DFT results

ensemble Monte Carlo (on r2SCAN's valleys corrected by HSE06) predicts that ordered Cd0.5Zn0.5Se (P-4m2, No. 115) has a transient electron drift velocity averaged over the initial 50 nm at 100 kV/cm of 3.68 10⁷ cm/s and an electron drift velocity under an applied field of 100 kV/cm of 0.79 10⁷ cm/s.